Calculations on η-MgZn2 (P63/mmc) with MACE-MPA-0 (machine-learned potential) yield a heat of formation of -0.13 eV/atom. In experiments on MgZn2 (P63/mmc), the formation enthalpy is -32.7 kJ/mol (MgZn2 type (C14), 298 K).
Calculations on hexagonal K3Cl2Br (P-6m2, No. 187) with MS2 yield a heat of formation of -2.00 eV/atom.
With MACE-MPA-0 (machine-learned potential), we obtain for monoclinic TiPtS4 (P2/m, No. 10) (remark: doubtful: it includes the strain energy of another functional's geometry) a heat of formation of -0.70 eV/atom.
With r²SCAN+rVV10, we obtain for tetragonal ZnSnO2 (P4mm, No. 99) (remark: doubtful: it includes the strain energy of another functional's geometry) a heat of formation of -1.33 eV/atom.